{"compound": "zirconium digermanide (ZrGe₂)", "space_group": "No. 63", "method": "DFT-r2SCAN", "magnetic moment per atom [μB per atom]": 0.00}
{"compound": "BaNi₈As₄", "space_group": "No. 87", "method": "DFT-r2SCAN", "magnetic moment per atom [μB per atom]": 0.00}
{"compound": "cubic potassium hexabromotellurate", "method": "r²SCAN+rVV10", "magnetic moment per atom [μB per atom]": 0.00}
{"compound": "CuC2N2H10Cl4", "space_group": "P21/c", "method": "r²SCAN+rVV10", "magnetic moment per atom [μB per atom]": 0.00}
{"compound": "BaMo₆S₈", "space_group": "No. 148", "method": "DFT-r2SCAN", "remark": "the magnetic order is undecided", "magnetic moment per atom [μB per atom]": 0.13}
{"compound": "La₈CoNi₂", "space_group": "No. 57", "method": "DFT-r2SCAN", "magnetic moment per atom [μB per atom]": 0.07}
{"compound": "La3SbI3", "space_group": "I4132", "method": "r²SCAN+rVV10", "magnetic moment per atom [μB per atom]": 0.00}
{"compound": "Ca₂V₃O₈", "space_group": "No. 12", "method": "r²SCAN+U+rVV10", "remark": "the magnetic order is undecided", "magnetic moment per atom [μB per atom]": 0.23}